Calculated properties

[DFT-LDA] Ti2FeS4 (C2/m), (110) face, 9.5 Å thin film (remark: doubtful): E_surf = 1.31 J/m^2